Calculated properties

When orthorhombic B3N2As (Fmm2, no. 42) (on the lattice of B3N2P) is calculated with vdW-DF, the electronic density of states near the Fermi level (within about 0.2 eV) is 0.097 states/eV per atom.

We ran DFT (r2SCAN) on tetragonal Sn2ZnY (P4/nmm, no. 129) (+2.4% uniaxial strain along [100]) and found that its electronic density of states near the Fermi level (within about 0.2 eV) is 0.376 states/eV per atom, its E_strain is 3.713 meV/atom and its tension-positive uniaxial stress is 2.249 GPa.

We ran DFT (LDA) on SrMgAuSi2 (I-4m2) and found that its electronic density of states near the Fermi level (within about 0.2 eV) is 0.236 states/eV per atom.

When monoclinic ordered Ta0.2Nb0.8 (C2/m, no. 12) (on the lattice of ZrNb4) is calculated with DFT (r2SCAN), the electronic density of states near the Fermi level (within about 0.2 eV) is 1.478 states/eV per atom.

We ran v2-sregTM on Zn3CuS4 (P-43m) (+2% uniaxial strain along [111]) and found that its electronic density of states near the Fermi level (within about 0.2 eV) is 0.634 states/eV per atom.

We ran AM05 on tetragonal GaNi2Co (P4/mmm, no. 123) and found that its electronic density of states near the Fermi level (within about 0.2 eV) is 1.152 states/eV per atom, its average band velocity magnitude at EF is 2.027 10⁵ m/s, its electron spin polarization in an energy window around EF is -61.04 % and its largest atomic spin magnetic moment is 1.100 μ_B.

When rhombohedral Ga3Zn3Cu2 (R32, no. 155) is calculated with DFT (r2SCAN), the electronic density of states near the Fermi level (within about 0.2 eV) is 0.172 states/eV per atom.

We ran MS-B86bl on cubic Zn6CoMn (Fm-3m, no. 225) and found that its electronic density of states near the Fermi level (within about 0.2 eV) is 0.403 states/eV per atom, its electron spin polarization in an energy window around EF is -8.20 % and its largest atomic spin magnetic moment is 2.607 μ_B.